DFT results

GGA-PBEsol predicts that the band of the bend of OH bonded to Hf and Si (one mode per cell) at the reacting site before the step O-HfCl3* + MeNH2 → O-HfCl2(NHMe)* + HCl (earlier: HfCl4 binds at O-H and loses Cl as HCl) on α-cristobalite SiO2(101) slab bearing 4.9 single silanols (≡Si-OH) per square nanometer of surface (1.6 nm² cell) (remark: not checked against measurements; rough, from few k-points) has an infrared intensity per cell, sum of the two in-plane polarizations of 110 km/mol.